First-principles data

We ran HSE03 on Ga substituting for Zn (Ga_Zn) in zinc aluminate spinel (with 25% gallium) and found that its calculated widest gap near the Fermi level is 4.586 eV and its calculated gap between filled and empty levels is 0.000 eV.
When a (110)-oriented surface of K6Cl5Br (#10) (slab thickness = 7.9 Å) is calculated with PBE+D3 (remark: doubtful: it includes the strain energy of another functional's geometry), the surface energy is 0.51 J/m².
We ran PBEsol on GaAlNAs (P3m1) (remark: doubtful) and found that its density of states within about 0.4 eV of the Fermi level is 0.145 states/eV per atom.
When a (10-10)-oriented film of CaLi2 (≈11 Å thick, Ca → Ba substitution at the outermost Ca sites) is calculated with r2SCAN+SOC, the work function is 2.23 eV.
When an isolated sheet of HfSSe (#8) (1 monolayer) is calculated with GLLB-SC (remark: doubtful), the mean electron effective mass is 0.42 electron masses.
When TiTaNbC3 (P3m1) is calculated with r²SCAN, the density of states within about 0.2 eV of the Fermi level is 0.310 states/eV per atom.
When an isolated sheet of platinum disulfide (#164) (1 monolayer) is calculated with LDA, the mean electron effective mass is 0.36 electron masses.
When a (110) film of NiZn (about 8 Å thick, with Pt for the outermost Zn) is calculated with PBEsol, the net magnetic moment is 0.06 μB per atom.
When TaNb3As4O20 (#6) is calculated with SevenNet-0+D3(BJ) (machine-learned potential), the volume is 16.2 Å³ per atom.
We ran PBEsol on the (100) surface of TiNiSi2 (Pmmn) (3.8 Å film) and found that its density of states within about 0.2 eV of the Fermi level is 0.753 states/eV per atom.
We ran PET-OMat-S (machine-learned potential) on NiRu (#123) and found that its volume is 12.3 Å³ per atom.
When Mo substituting for Nb (Mo_Nb) in HfNbC2 (#166) (1-in-7 replacement) is calculated with PBEsol, the density of states within about 0.4 eV of the Fermi level is 0.313 states/eV per atom.